DFT results

At the DD-PBE0 level, N_O in amorphous In-Ga-Zn-O (In:Ga:Zn = 1:1:2) (in place of an O atom that was bonded to Ga at 1.80 and 1.88 Å and Zn at 1.96 Å, Fermi level at the bottom of the conduction band, with 1/2 N2 and 1/2 O2 as references) (remark: a learned potential made the glass; not checked against measurements, and a related check on crystals missed; one site in one model) shows an E_form, charge state +1 of 6.31 eV and an E_form, charge state -1 of 3.05 eV.
According to RPBE//rev-vdW-DF2, adsorbed MoI4 on Mo(321) (remark: the same calculation in rev-vdW-DF2 missed its lab check on binding energies; some starts fell apart, so it may be short-lived) has a harmonic free energy of adsorption at 10 Pa and 200 °C of -3.06 eV, a harmonic free energy of adsorption at 10 Pa and 300 °C of -2.77 eV and a harmonic free energy of adsorption at 10 Pa and 400 °C of -2.47 eV.
At the PBEsol ΔSCF on r2SCAN+rVV10 geometries level, a Cl atom (bonded to Si, and to Ru of the surface) of intact adsorbed SiCl4 on Ru(0001) with a quarter monolayer of atomic oxygen adsorbed at hcp hollows in a (2×2) arrangement (adsorbed at an areal density of 0.99/nm²) (remark: not checked against measurements; at best metastable, as a reacted form is lower) shows a Cl 2p3/2 binding energy shift relative to Cl bonded to Si in gas-phase SiCl4 (work function of the adsorbate-free surface added) of -1.26 eV.
At the DFT-r2SCAN level, the (431) twin boundary in θ-CuAl2 (remark: not checked against measurements; may include another fault beside the boundary) shows an interfacial energy of the grain boundary of 0.469 J/m2 and an excess volume per unit interface area of -0.03 Å.
At the DFT-r2SCAN level, interstitial hydrogen in 4H-silicon carbide (M_tot = 0 μ_B at q = +1, M_tot = 1 μ_B at q = 0) (remark: a lower electronic state was found; one charge is never the lowest (negative U); one vibration describes it poorly; from an extrapolated curve; such barriers missed their lab check, and real ones can be far lower) shows a classical e⁻ capture barrier (CCD curve crossing, q_initial = +1) of 0.21 eV, a nonradiative electron capture barrier in the Marcus approximation, charge state +1 before capture of 0.17 eV and a nonradiative hole capture barrier in the Marcus approximation, charge state 0 before capture of 0.00 eV.
At the r2SCAN ΔSCF on r2SCAN+rVV10 geometries level, a C atom (bonded to 3 H and C; C-C 1.48 Å) of intact adsorbed acetylacetone (enol) on bare β-Si3N4(0001) (coverage 0.67 per nm²) (remark: its lab check passed, but had no case like this; the surface is metastable, as it has a lower form; at best metastable, as a reacted form is lower) shows a C 1s binding energy (referenced to the vacuum level of the adsorbate-free surface, calibrated to one measured line) of 291.61 eV.
According to HSE06-D3(BJ)//r2SCAN+rVV10, the reaction Mo(NtBu)2(NMe2)* + H2 → MoH(NtBu)2* + HNMe2 on O-bound bis(tert-butylimido)(dimethylamido)molybdenum fragment from the reaction of Mo(NtBu)2(NMe2)2 with surface O-H (byproduct HNMe2) on amorphous Al2O3 having 7.2 OH per nm² (2.22 nm² supercell) (remark: not checked against measurements; one patch of a glass that a learned potential made; the precursor's own reaction is doubtful; the slab has a lower form) has a barrier height measured from the adsorbed state of 1.49 eV, a transition-state energy relative to the separated reactants of 1.39 eV, a ΔE_rxn (separated reactants → adsorbed products) of 0.01 eV, a reaction energy from the separated reactants to the separated products of 1.18 eV and a product desorption energy of 1.17 eV.
According to ωB97X-D3(BJ), gaseous Ta(NtBu)H⁺ (doublet, cation of: (tert-butylimido)hydridotantalum) has a zero-point energy E_ZP of 3.631 eV.
At the r2SCAN-D4//ωB97X-D3(BJ) level, gaseous MoO2H⁻ (triplet, anion of: hydridodioxomolybdenum) (remark: the singlet is spin-contaminated, so the true gap is probably about twice this) shows an E(singlet) − E(triplet) of 0.15 eV.
According to HSE06 on r2SCAN geometries, ZnO in P63mc (wurtzite structure, in shear on (11-20) along [0001], other stresses relaxed) (remark: past the first instability in r2SCAN; on a coarse k-mesh that may miss the band edges) has an energy gap E_g at the strain of maximum r2SCAN stress of 2.15 eV.
According to DFT-r2SCAN, Cl substituting for Pt in an off-center position in Al$_3$Pt$_2$ in P-3m1, #164 (remark: not checked against measurements) has a formation energy relative to the most stable Cl site in the extreme Pt-rich limit, where a native defect has zero formation energy of 0.56 eV, a formation energy relative to the most stable Cl site in the extreme Al-rich limit, where a native defect has zero formation energy of 0.00 eV and a formation energy relative to the most stable Cl site, at the midpoint of the chemical potential range of 0.00 eV.
According to DFT-PBEsol, the antipolar Pbca phase of ZrO2 (in-plane cell vectors of the polar phase's (001) plane scaled by -1% biaxial strain, own orientation of lowest energy) (remark: not checked against measurements) has a ΔE relative to the polar Pca2_1 film of -16.2 meV per formula unit.
According to HSE06 (partly with r2SCAN force constants) + T-matrix and Boltzmann transport, an iron dopant on a germanium site in zinc-blende Ge0.5Si0.5 (ordered configuration, -1 charge state, spin moment 1 μ_B, carrier scattering excluded, defect density 1e20 cm⁻³) (remark: the same calculation in r2SCAN missed its lab check on dopants that give free carriers; leaves out scattering by the defect's spin or reorientation; rough, as its electronic state depends on the k-points; the real, disordered material conducts heat much less well) has a LTC at room temperature with the defect modelled solely by its mass difference ΔM of 122 W/m·K and a lattice thermal conductivity κ_L at room temperature including only the force-constant perturbation of the defect of 30.0 W/m·K.
According to r2SCAN+rVV10, Tm-doped, O-deficient tetragonal HfO2 (P42/nmc) with Tm on 12.5% of cation sites and compensating vacancies on 3.12% of O sites (fully relaxed, single Hf28Tm4O62 SQS) (remark: the tetragonal cell is distorted, and is tetragonal only on average; the atoms moved further after the cell was relaxed, which leaves some stress; nearer to cubic than to tetragonal) has a ρ of 10.399 g/cm³.
At the r2SCAN+rVV10 level, Pca2₁ ZrO2 with Y on 6.25% and Ta on 6.25% of the cation sites (film orientation (001), -2% biaxial strain, Zr28Y2Ta2O64 simulation cell, one quasi-random structure) shows a mean Born effective charge on Y atoms of 4.05 e, a mean Born effective charge on Zr atoms of 5.38 e, a mean Born effective charge on Ta atoms of 6.29 e and a mean Born effective charge on O atoms of -2.68 e.
At the r2SCAN+rVV10 level, Sc-substituted polar orthorhombic HfO2 with Sc on 6.25% of cation sites, having compensating vacancies on 1.56% and uncompensated vacancies on 3.12% of its O sites (fully relaxed, single Hf30Sc2O61 SQS) shows a mean Born effective charge on Sc atoms of 4.03 e, a mean Born effective charge on Hf atoms of 5.09 e and a mean Born effective charge on O atoms of -2.63 e.
At the scalar-relativistic CCSD(T) level, a neutral Ba atom interacting with a neutral Hf atom in vacuum (zero of energy at infinitely separated atoms, lowest electronic state obtained) (remark: not checked against measurements; lacks spin-orbit coupling, which matters here) shows an interaction potential at an internuclear distance of 1.1 Å of 204.7 eV, an interaction potential at an internuclear distance of 1.2 Å of 137.0 eV, an interaction potential at an internuclear distance of 1.3 Å of 92.93 eV, an interaction potential at an internuclear distance of 1.4 Å of 62.89 eV, an interaction potential at an internuclear distance of 1.5 Å of 42.74 eV and an interaction potential at an internuclear distance of 1.6 Å of 29.16 eV.
At the r2SCAN+rVV10 level, AlN(10-10), with one OH on each top Al and one H on each top N, after replacing 1.1 OH per nm² by F (0.93 nm² surface cell) (remark: from a provisional projection; the starting surface has a lower form) shows an arithmetic mean of the F-Al ICOHP over added F atoms bonded to 1 Al of -7.49 eV and a mean ICOBI per F–Al bond, added F with 1 Al neighbours of 0.59.
At the r2SCAN+rVV10 on rev-vdW-DF2 geometries level, an ordered monolayer of the amine C6H7N (R-NH2 → RNH2*, R = phenyl) on bare TiN(100) (3.2 molecules per nm², 2 per cell) (remark: this kind of calculation missed its lab check; such changes were mostly too negative) shows a work function difference (coated minus uncoated) of -0.74 eV.
According to r2SCAN on PBEsol geometries, O randomly substituted for N in W2N (ditungsten nitride) in I4_1/amd (defect-to-lattice-site ratio 6.2:100, corresponding to 19% of the nitrogen positions) has a DOS at E_F of 0.54 states/(eV atom).
According to r2SCAN+rVV10, the reaction Sn* + H(Me2amd)(g) → Sn(Me2amd)* + H* (on O) (Me2amd = N,N'-dimethylacetamidinate) at a top Sn atom (originally bonded to 5 O) on bare rutile-phase SnO2(110) slab (1.29 nm² surface cell) (remark: not checked against measurements; sensitive to the slab's thickness) has a reaction energy of the ligand uptake step of -3.48 eV.
According to ωB97M-V/SMD//B3LYP-D4, the first intermediate in the aqueous cleavage of the Si-N bond of Si(OH)3-NHSiH3 (a cluster model of silicon nitride) by NH2OH (by its O) (3 further explicit waters, etchant at 1 mol/L, associative path; at this point: adduct) has a Wiberg bond index of the Si–N bond to the leaving group of 0.39, an IAO net charge q(Si) of the central atom of 1.81 e and an IAO partial charge of the leaving nitrogen atom of -0.93 e.
At the HSE06 on r2SCAN geometries level, an In atom (bonded to 6 O; to 5 O without the defect; 2.59 Å from the defect) at interstitial H (charge -1; as a hydroxyl; nearest metals Zn at 2.4 Å, Zn at 2.4 Å, In at 2.5 Å, Ga at 2.6 Å and In at 2.6 Å) in amorphous InGaZnO4 generated with a cooling rate of 270 K/ps (remark: such values missed their lab check, which had only other elements; a learned potential made the glass; metals trap two of the electrons, and in HSE06 such forms are almost never as stable as charge +1; the sign means little, as η is near 1) shows a ¹¹⁵In NMR quadrupolar coupling parameter C_Q of -138 MHz.
At the HSE06-D3(BJ)//r2SCAN+rVV10 level, the reaction Ni* + 2 Cl* + 2 pyridine(g) → Ni vacancy + NiCl2(py)2(g) (py = pyridine) at a top Ni atom (originally bonded to 5 Cl) on NiCl2 (10-14) surface (1.44 nm² surface cell) (remark: not checked against measurements; a structure isn't fully relaxed; another spin state is close in energy) shows an energy of the overall reaction per atom removed of 0.66 eV.